First-principles data

formula; symmetry; system; functional; result
Y4PNS2; P2/m, no. 10; -; PBEsol; "lowest optical phonon at the zone centre (negative if imaginary) 99.20 cm⁻¹; electron-phonon coupling constant λ 0.340; electrons' mean free path at 300 K 8.023 nm"
CaYPd4Al2; P-6m2; -; PBEsol; "lowest optical phonon at the zone centre (negative if imaginary) 68.68 cm⁻¹; resistivity from phonons at 300 K (in the basal plane) 11.94 μΩ cm; resistivity from phonons at 300 K (along c) 22.65 μΩ cm; electron-phonon coupling constant λ 0.330; electrons' mean free path at 300 K 8.908 nm"
AlGa3As2Sb2; P3m1, no. 156; -; SevenNet-0 (machine-learned potential); lowest optical phonon at the zone centre (negative if imaginary) 35.06 cm⁻¹
BaSrPdGa; R3m; at 6 GPa; PET-OMAD-S (machine-learned potential); lowest optical phonon at the zone centre (negative if imaginary) 86.02 cm⁻¹